Crystal, Space group, Functional, Remark, Result
SrLaGaGe, #38, r2SCAN meta-GGA, "metallic, and in good metals electrons carry most of the heat", "bulk-to-shear modulus ratio 1.50; longitudinal speed of sound 4.12 km/s; transverse sound velocity 2.45 km/s; average sound speed v_avg 2.71 km/s; Debye temperature θ_D 264 K; κ_L,min 0.54 W/(m·K)"
Ba3Ce2PuO9, #164, HSE06 hybrid DFT, -, computed minimum direct band gap 3.04 eV